First-principles data

DFT (r2SCAN) run on intermetallic Y2Al3 (space group Fdd2) finished: nearest neighbours (Al–Al) = 2.67 Å, nearest neighbours (Y–Al) = 3.07 Å